Simulation summary

Compound & Case & Functional & Remark & Result \\
\hline
a rearranged form of bare monoclinic ZrO2(001), after adsorbing 5.6 HF per nm² & 1.07 nm² cell & r2SCAN+rVV10 & a rebuilt layer, which a real surface needn't reach & pre-modification mean Bader charge of surface Zr that becomes bonded to 1 added F 2.60 e; ⟨q$_{Bader}$⟩ after modification, surface Zr coordinated by 1 added F 2.68 e; pre-modification average Zr–O back-bond distance (bonds that remain unbroken) at surface Zr sites that bind 1 added F 2.108 Å; mean Zr–O back-bond length after modification, intact back bonds of surface Zr bonded to 1 added F 2.130 Å \\
initially bare tetragonal SrTiO3(001), SrO-ended, after adsorbing 14.9 HF per nm² & 1.21 nm² cell & r2SCAN+rVV10 & a rebuilt layer, which a real surface needn't reach & mean Bader charge on the unmodified surface, lifted O bonded to 2 added H -1.39 e; mean q$_{Bader}$(O) after modification, lifted surface O bonded to 2 added H atoms -1.29 e; d$_{avg}$ of uncleaved oxygen–strontium back bonds before the surface is modified (surface O subsequently raised and coordinated by 2 added H) 2.757 Å; mean d(O–Sr) of intact back bonds after modification (lifted surface O bearing 2 added H) 2.682 Å \\
Si(100) slab with I surface coverage of 10.2 atoms per square nanometre, built from the bare p(2×2) surface with buckled dimers & lateral cell area of 1.18 nm² & r2SCAN+rVV10 & a rebuilt layer, which a real surface needn't reach & pre-modification mean Bader charge of surface Si that becomes bonded to 1 added I -0.35 e; ⟨q$_{Bader}$⟩ after modification, surface Si coordinated by 1 added I 0.39 e; mean Si–Si back-bond length before modification, for back bonds that stay intact, surface Si bonded to 1 of the added I 2.334 Å; post-modification average Si–Si back-bond distance (unbroken bonds) at surface Si sites with 1 added I 2.370 Å \\
W(110) slab, initially bare, with S surface coverage of 1.2 atoms per square nanometre & lateral cell area of 0.85 nm² & r2SCAN+rVV10 & - & pre-modification mean Bader charge of surface W that becomes bonded to 1 added S -0.07 e; ⟨q$_{Bader}$⟩ after modification, surface W coordinated by 1 added S 0.13 e; mean W–W back-bond length before modification, for back bonds that stay intact, surface W bonded to 1 of the added S 2.718 Å; post-modification average W–W back-bond distance (unbroken bonds) at surface W sites with 1 added S 2.738 Å \\
initially adsorbate-free monoclinic WO$_3$(001) after uptake of 3.7 HCl per nm² & lateral cell area of 1.08 nm² & r2SCAN+rVV10 & - & pre-modification mean Bader charge of surface W that becomes bonded to 1 added Cl 3.13 e; ⟨q$_{Bader}$⟩ after modification, surface W coordinated by 1 added Cl 3.11 e; pre-modification average W–O back-bond distance (bonds that remain unbroken) at surface W sites that bind 1 added Cl 1.851 Å; mean W–O back-bond length after modification, intact back bonds of surface W bonded to 1 added Cl 1.891 Å \\
initially bare Co(0001), after adsorbing 14.3 H per nm² & 0.63 nm² cell & r2SCAN+rVV10 & - & pre-modification mean Bader charge of surface Co that becomes bonded to 2 added H -0.02 e; ⟨q$_{Bader}$⟩ after modification, surface Co coordinated by 2 added H 0.22 e; mean Co–Co back-bond length before modification, for back bonds that stay intact, surface Co bonded to 2 of the added H 2.442 Å; post-modification average Co–Co back-bond distance (unbroken bonds) at surface Co sites with 2 added H 2.451 Å \\
(001) surface of anatase TiO$_2$, initially clean, following adsorption of 7.0 HBr nm⁻² & lateral cell area of 1.28 nm² & r2SCAN+rVV10 & a rebuilt layer, which a real surface needn't reach; the starting surface has a lower form & pre-modification mean Bader charge of surface Ti that becomes bonded to 1 added Br 2.29 e; ⟨q$_{Bader}$⟩ after modification, surface Ti coordinated by 1 added Br 2.29 e; pre-modification average Ti–O back-bond distance (bonds that remain unbroken) at surface Ti sites that bind 1 added Br 1.961 Å; mean Ti–O back-bond length after modification, intact back bonds of surface Ti bonded to 1 added Br 1.918 Å \\
ZrN(100) slab, initially bare, with S surface coverage of 19.1 atoms per square nanometre & lateral cell area of 0.84 nm² & r2SCAN+rVV10 & a rebuilt layer, which a real surface needn't reach; the slab may be too thin & mean Bader charge on the unmodified surface, lifted N bonded to 1 added S -1.93 e; mean q$_{Bader}$(N) after modification, lifted surface N bonded to 1 added S atoms -1.57 e; d$_{avg}$ of uncleaved nitrogen–zirconium back bonds before the surface is modified (surface N subsequently raised and coordinated by 1 added S) 2.309 Å; mean d(N–Zr) of intact back bonds after modification (lifted surface N bearing 1 added S) 2.292 Å \\
Ge(100)-(2×1) with singly Cl-capped dimer atoms and 6.3 O/nm² adsorbed & lateral cell area of 1.28 nm² & r2SCAN+rVV10 & a rebuilt layer, which a real surface needn't reach & mean Bader charge on the unmodified surface, lifted Ge bonded to 2 added O 0.52 e; mean q$_{Bader}$(Ge) after modification, lifted surface Ge bonded to 2 added O atoms 1.30 e \\
initially bare Au(100), after adsorbing 8.9 I per nm² & 1.34 nm² cell & r2SCAN+rVV10 & a rebuilt layer, which a real surface needn't reach & mean Bader charge on the unmodified surface, lifted Au bonded to 3 added I -0.04 e; mean q$_{Bader}$(Au) after modification, lifted surface Au bonded to 3 added I atoms 0.01 e \\
AlN(10$\bar{1}$0) terminated by one NH$_2$ per top Al and one H per top N, loaded with 8.6 HCl/nm² & lateral cell area of 0.93 nm² & r2SCAN+rVV10 & a rebuilt layer, which a real surface needn't reach & mean Bader charge on the unmodified surface, lifted N bonded to 1 added H -1.55 e; mean q$_{Bader}$(N) after modification, lifted surface N bonded to 1 added H atoms -1.28 e \\
GaN(0001), with three F for every four top Ga atoms, after adsorbing 3.8 HF per nm² & 1.05 nm² cell & r2SCAN+rVV10 & a rebuilt layer, which a real surface needn't reach; the polar slab has an unscreened field & mean Bader charge on the unmodified surface, lifted N bonded to 3 added H -1.67 e; mean q$_{Bader}$(N) after modification, lifted surface N bonded to 3 added H atoms -1.22 e \\